## ZrMoN2(11-20) surface (P-6m2), film 7.5 angstroms in thickness
PBE results
average nearest-neighbor distance ⟨dNN⟩: 2.109 Å
film thickness (nucleus to nucleus): 6.152 Å
separation of the closest pair of atoms: 2.023 Å

## Ge4Si3C(11-20) surface (R3m), film 7.5 angstroms in thickness
r2SCAN results
average nearest-neighbor distance ⟨dNN⟩: 2.214 Å
film thickness (nucleus to nucleus): 6.768 Å
separation of the closest pair of atoms: 1.863 Å

## 4H hexagonal silver(0001) surface, film 4.8 angstroms in thickness
PBE results
average nearest-neighbor distance ⟨dNN⟩: 2.912 Å
film thickness (nucleus to nucleus): 2.376 Å
separation of the closest pair of atoms: 2.912 Å

## InBP2 (P3m1), (11-20) surface, 5.5 Å film
PBE results
average nearest-neighbor distance ⟨dNN⟩: 2.097 Å
film thickness (nucleus to nucleus): 4.329 Å
separation of the closest pair of atoms: 1.907 Å

## palladium diselenide(001) surface (Pa-3), film 6.2 angstroms in thickness
PBEsol results
average nearest-neighbor distance ⟨dNN⟩: 2.465 Å
film thickness (nucleus to nucleus): 4.635 Å
separation of the closest pair of atoms: 2.441 Å

## Mg2Sb3 (P-3m1), (11-20) surface, 9.6 Å film
PBE results
average nearest-neighbor distance ⟨dNN⟩: 2.870 Å
film thickness (nucleus to nucleus): 7.078 Å
separation of the closest pair of atoms: 2.803 Å

## epsilon-dititanium nitride(100) surface, film 12.4 angstroms in thickness
PBE results
average nearest-neighbor distance ⟨dNN⟩: 2.059 Å
film thickness (nucleus to nucleus): 11.38 Å
separation of the closest pair of atoms: 1.978 Å

## fergusonite YNbO4 (C2/c), (110) surface, 4.8 Å film
PBE results
average nearest-neighbor distance ⟨dNN⟩: 1.935 Å
film thickness (nucleus to nucleus): 4.108 Å
separation of the closest pair of atoms: 1.827 Å

## WPt3(100) surface (I4/mmm), film 3.9 angstroms in thickness
PBE results
average nearest-neighbor distance ⟨dNN⟩: 2.605 Å
film thickness (nucleus to nucleus): 3.045 Å
separation of the closest pair of atoms: 2.576 Å

## Hf2TaS5Se (Cm), atomically thin sheet, thickness of 2 layers
PBE+D3(BJ) results
average nearest-neighbor distance ⟨dNN⟩: 2.507 Å
thickness between the outermost atoms: 9.061 Å
average layer-to-layer distance: 5.865 Å

## CoFe(100) surface (Cmmm), film 5.6 angstroms in thickness
PBEsol results
average nearest-neighbor distance ⟨dNN⟩: 2.337 Å
film thickness (nucleus to nucleus): 4.145 Å
separation of the closest pair of atoms: 2.327 Å

## Mg2NiZnSn2(11-20) surface (R3m), film 8.7 angstroms in thickness
PBEsol results
average nearest-neighbor distance ⟨dNN⟩: 2.579 Å
film thickness (nucleus to nucleus): 6.838 Å
separation of the closest pair of atoms: 2.478 Å

## CdSiN2(11-20) surface (R3m), film 7.8 angstroms in thickness
PBEsol results
average nearest-neighbor distance ⟨dNN⟩: 1.819 Å
film thickness (nucleus to nucleus): 7.271 Å
separation of the closest pair of atoms: 1.642 Å

## NiCu2(100) surface (Immm), film 5.0 angstroms in thickness
PBEsol results
average nearest-neighbor distance ⟨dNN⟩: 2.408 Å
film thickness (nucleus to nucleus): 3.615 Å
separation of the closest pair of atoms: 2.372 Å

## In3NAs2(11-20) surface (P3m1), film 6.0 angstroms in thickness
PBEsol results
average nearest-neighbor distance ⟨dNN⟩: 2.375 Å
film thickness (nucleus to nucleus): 4.896 Å
separation of the closest pair of atoms: 2.081 Å

## ordered Mg0.25Cd0.25Zn0.5O(010) surface (Amm2), film 4.0 angstroms in thickness
PBE results
average nearest-neighbor distance ⟨dNN⟩: 1.966 Å
film thickness (nucleus to nucleus): 2.844 Å
separation of the closest pair of atoms: 1.936 Å